Formula	Symmetry	Theory	Result
Ti(HPO3)2	No. 147	r2SCAN+U+rVV10	average Bader charge of Ti 2.53 e; average Bader charge of H -0.55 e; average Bader charge of P 3.68 e; average Bader charge of O -1.46 e
TiS5	No. 63	r2SCAN+rVV10	average Bader charge of Ti 1.76 e; average Bader charge of S -0.35 e
FeGe2O4	No. 91	r2SCAN+U	average Bader charge of Fe 1.44 e; average Bader charge of Ge 1.92 e; average Bader charge of O -1.32 e
BaCa2SnI8	No. 10	r2SCAN+rVV10	average Bader charge of Ba 1.51 e; average Bader charge of Ca 1.54 e; average Bader charge of Sn 1.02 e; average Bader charge of I -0.70 e
LaZr3F15	R3m	r2SCAN	average Bader charge of La 2.45 e; average Bader charge of Zr 2.92 e; average Bader charge of F -0.75 e
FeZnGe4	I4/mcm	r2SCAN	average Bader charge of Fe -0.06 e; average Bader charge of Zn 0.33 e; average Bader charge of Ge -0.07 e
MnFeIr4Ga2	No. 123	r2SCAN	average Bader charge of Mn 0.97 e; average Bader charge of Fe 0.90 e; average Bader charge of Ir -0.87 e; average Bader charge of Ga 0.82 e
TaV2W3Mo6	No. 65	r2SCAN	average Bader charge of Ta 0.25 e; average Bader charge of V 0.57 e; average Bader charge of W -0.10 e; average Bader charge of Mo -0.18 e
TmPtGe2	No. 71	r2SCAN	average Bader charge of Tm 1.69 e; average Bader charge of Pt -1.40 e; average Bader charge of Ge -0.15 e
Y6Co2Ru	No. 71	r2SCAN	average Bader charge of Y 1.10 e; average Bader charge of Co -1.88 e; average Bader charge of Ru -2.82 e
RbLiSeF6	No. 149	r2SCAN	average Bader charge of Rb 0.94 e; average Bader charge of Li 0.92 e; average Bader charge of Se 2.33 e; average Bader charge of F -0.70 e
BaLaCuS3	No. 62	r2SCAN	average Bader charge of Ba 1.45 e; average Bader charge of La 1.92 e; average Bader charge of Cu 0.43 e; average Bader charge of S -1.27 e
elpasolite-type (NH4)2NaCrF6	-	r2SCAN+U	average Bader charge of Na 0.92 e; average Bader charge of Cr 2.02 e; average Bader charge of N -1.13 e; average Bader charge of H 0.50 e; average Bader charge of F -0.78 e
Mg9GaSn2	P4/mmm	r2SCAN	average Bader charge of Mg 1.19 e; average Bader charge of Ga -3.77 e; average Bader charge of Sn -3.49 e
Sc3Pt2Zn3	No. 189	r2SCAN	average Bader charge of Sc 1.61 e; average Bader charge of Pt -1.87 e; average Bader charge of Zn -0.36 e
Pd4AuGa	No. 65	r2SCAN	average Bader charge of Pd -0.12 e; average Bader charge of Au -0.26 e; average Bader charge of Ga 0.74 e
C14H16N2O6Zn	P-1	r2SCAN+rVV10	average Bader charge of N -1.34 e; average Bader charge of H 0.20 e; average Bader charge of Zn 1.39 e; average Bader charge of C 0.40 e; average Bader charge of O -1.27 e
LaPtBN	No. 129	r2SCAN	average Bader charge of La 1.76 e; average Bader charge of Pt -0.66 e; average Bader charge of B 0.96 e; average Bader charge of N -2.07 e
NiRuIn2	P4/mmm	r2SCAN	average Bader charge of Ni -0.31 e; average Bader charge of Ru -0.68 e; average Bader charge of In 0.50 e
Ti2Ta	No. 2	r2SCAN	average Bader charge of Ti 0.40 e; average Bader charge of Ta -0.81 e
Cu3MnCr8Se16	No. 160	r2SCAN	average Bader charge of Cu 0.50 e; average Bader charge of Mn 1.14 e; average Bader charge of Cr 1.25 e; average Bader charge of Se -0.79 e
CrSbSe2	No. 166	r2SCAN	average Bader charge of Cr 1.25 e; average Bader charge of Sb 0.38 e; average Bader charge of Se -0.82 e
CrCoP2	No. 31	r2SCAN	average Bader charge of Cr 0.98 e; average Bader charge of Co 0.21 e; average Bader charge of P -0.60 e
Sn3S4	No. 166	r2SCAN+rVV10	average Bader charge of Sn 1.21 e; average Bader charge of S -0.91 e
Y2CoInC	No. 123	r2SCAN	average Bader charge of Y 1.63 e; average Bader charge of Co -0.06 e; average Bader charge of In -1.49 e; average Bader charge of C -1.73 e
Pd2Cu5Au2	No. 12	r2SCAN	average Bader charge of Pd -0.24 e; average Bader charge of Cu 0.22 e; average Bader charge of Au -0.32 e
RaMnBi2	No. 139	r2SCAN+rVV10	average Bader charge of Ra 1.29 e; average Bader charge of Mn 0.62 e; average Bader charge of Bi -0.96 e
KCdGeP2	P-1	r2SCAN+rVV10	average Bader charge of K 0.80 e; average Bader charge of Cd 0.51 e; average Bader charge of Ge 0.50 e; average Bader charge of P -0.91 e
Li4FeVTe2O12	No. 1	r2SCAN+U	average Bader charge of Li 0.90 e; average Bader charge of Fe 2.00 e; average Bader charge of V 2.40 e; average Bader charge of Te 3.42 e; average Bader charge of O -1.24 e
Y2Au4Zn3Al	No. 115	r2SCAN	average Bader charge of Y 1.83 e; average Bader charge of Au -1.46 e; average Bader charge of Zn 0.19 e; average Bader charge of Al 1.62 e
AlCr3O6	P-3m1	r2SCAN+U	average Bader charge of Al 2.57 e; average Bader charge of Cr 1.83 e; average Bader charge of O -1.35 e
VPd4Pt3	No. 71	r2SCAN	average Bader charge of V 1.42 e; average Bader charge of Pd -0.04 e; average Bader charge of Pt -0.42 e